compound & space group & system & functional & remark & result & experiment \\
\hline
Mg₆SeS₂Te₃ & P31m & +1% (0001) biaxial strain & r2SCAN+D4 & - & volume 28 Å³ per atom & - \\
TiNb₄C₄ & I4/m & +2% uniaxial deformation along [110], cell otherwise fixed & GGA-PBEsol & - & density of states within about 0.2 eV of the Fermi level 0.496 states/eV per atom; energy relative to the unstrained cell 6.579 meV/atom; uniaxial stress, positive in tension 8.529 GPa & - \\
C₆H₈N₂O₂ & P2₁/c & under 8 GPa & DFT-LDA & - & mean electron effective mass 1.85 electron masses & - \\
Nb₂MnPd₉ & P4/mmm & - & HSE06 hybrid DFT & - & net magnetic moment 0.4 μB per atom & - \\
Nb₂Au₄Cd₃ & P-3m1 & - & WC & - & calculated band gap 0.0 eV & - \\
CaBPO5 & P3121 & - & LAK & doubtful: it includes the strain energy of another functional's geometry & formation energy -2.9 eV per atom & - \\
Ta₃NiO₈ & Cm & - & PBEsol+DMFT & - & largest lasting moment of a d shell in the paramagnet 1.883 μB; largest instantaneous moment of a d shell 1.921 μB & - \\
LaTa2Si2C & P4/mmm & - & MACE-MPA-0 (machine-learned potential) & - & lowest optical phonon at the zone centre (negative if imaginary) 88.74 cm⁻¹ & - \\
m-Nb₁₂O₂₉ & - & -1.6% (100) biaxial strain & r2SCAN meta-GGA & - & longest distance from O to its first shell of neighbours 2.348 Å; strain normal to the (100) plane 1.605 % & - \\
Mg2HfIn & P4/mmm & - & MACE-MPA-0 (machine-learned potential) & - & elastic constant C44 59.50 GPa; Poisson's ratio (Hill average) 0.231; longitudinal speed of sound in a polycrystal 4.395 km/s; transverse speed of sound in a polycrystal 2.601 km/s; elastic Debye temperature 308.6 K & - \\
plutonium trifluoride & P6₃/mmc & +2.4% uniaxial deformation along [11-20], cell otherwise fixed & PET-OMat-S (machine-learned potential) & - & energy relative to the unstrained cell 3.200 meV/atom; uniaxial stress, positive in tension 3.076 GPa & - \\
CaRu₂BPb₂ & P4/mmm & - & WC & - & calculated band gap 0.0 eV & - \\
lead zirconate & P2₁/m & +2.4% uniaxial deformation along [010], cell otherwise fixed & HSE06 hybrid DFT & - & calculated band gap 3.9 eV & - \\
HfSnW₂O₁₀ & Cm & - & GW (G0W0 from r2SCAN) & - & calculated band gap 1.8 eV & - \\
MgSc2HfO6 & R-3 & - & GGA-PBEsol & - & lowest optical phonon at the zone centre (negative if imaginary) 134.6 cm⁻¹; mean electronic relative permittivity 4.145; long-wavelength refractive index (mean over directions) 2.036; birefringence (extraordinary less ordinary index) -0.349 & - \\
Sc4SiGeTe2 & P2/m & - & optB88-vdW & - & density of states within about 0.2 eV of the Fermi level 0.179 states/eV per atom & - \\
MnAu4Mg3 & I4/mmm & - & SevenNet-0 (machine-learned potential) & - & volume 18 Å³ per atom & - \\
VTiNbS₆ & R3 & - & HSE06+D3(BJ) & - & net magnetic moment 0.2 μB per atom & - \\
BaSrAg₂O₈ & P1 & lattice parameters set to BaSrCu₂O₈ values & r2SCAN meta-GGA & - & calculated band gap 0.9 eV & - \\
TiWNi₂Si₂ & P2₁/m & under 5 GPa & vdW-DF3-opt2 & - & calculated band gap 0.0 eV & - \\
HfZrNbSe₆ & R3 & - & r2SCAN+D3(BJ) & - & density 6.440 g/cm³; mean distance to the nearest neighbour 2.628 Å; lattice constant a 6.346 Å; lattice constant c 18.55 Å; mean distance from the Nb site to its 6 nearest neighbours 2.618 Å & - \\
cadmium selenide & R-3m & - & LAK & - & hole mass (harmonic mean over directions) 0.659 m_e & CdSe (P63mc): hole mass 0.6 m_e \\
GaInAl₂N₄ & C2/m & +0.75% uniaxial deformation along [001] & r2SCAN meta-GGA & - & energy relative to the unstrained cell 0.533 meV/atom; uniaxial stress, positive in tension 2.475 GPa & - \\
CuGaSi₂O₆ & R3 & - & B3PW91 & - & calculated band gap 2.6 eV & - \\